Calculated properties

crystal & space group & case & theory & defect formation enthalpy ΔHf [eV] \\
\hline
Sr2AgCu3P4 & P-4m2 & neutral Cu vacancy (4-fold site), 30-atom cell, from the pure elements & DFT-r2SCAN & 0.6 \\